{"formula": "NbW3S5Te3", "sg": "P3m1", "case": "neutral W-on-Te antisite (site 1 of 3), 36-atom cell", "xc": "r²SCAN+rVV10", "average outward displacement of the defect's nearest neighbors [Å]": -0.287, "largest displacement of a host atom [Å]": 0.290}
{"formula": "ScZn2Ge", "sg": "P4/mmm, No. 123", "case": "silicon on the germanium site (Si_Ge), 1 out of 8", "xc": "DFT (r2SCAN)", "density of states N(E) averaged over approximately E_F ± 0.4 eV [states/eV per atom]": 0.279}
{"formula": "H3GaNF3", "sg": "Aem2, No. 39", "xc": "SevenNet-l3i5 (machine-learned potential)", "E_f [eV per atom]": -1.59}
{"formula": "Mg2CuInSe4", "sg": "Cm", "case": "Zn substituting for In, 1 in 6", "xc": "r²SCAN+D3(BJ)", "remark": "doubtful: it includes the strain energy of another functional's geometry", "energy of substitution [eV]": 0.17}
{"formula": "Hf3CSb", "sg": "Cmcm, No. 63", "case": "(100) facet, thickness t = 7.0 Å", "xc": "DFT (PBEsol)", "surface energy σ [J/m²]": 2.30}
{"formula": "BaSrPtSi", "case": "(11-20) thin film, ca. 11 Å thick, in the ordered crystal's own setting, outermost Ba sites occupied by Ca", "xc": "HISS+SOC", "workfunction [eV]": 3.04}
{"formula": "W2MoS4Te2", "sg": "Cm, No. 8", "case": "two-dimensional (2D) nanosheet, 2-layer", "xc": "r²SCAN+D3(BJ)", "cleavage energy E_cl [J/m²]": 0.54}
{"formula": "Mg2Ta2O7", "sg": "P-1, No. 2", "case": "(010) facet, thickness t = 10.3 Å", "xc": "DFT (r2SCAN)", "ionization potential [eV]": 7.01}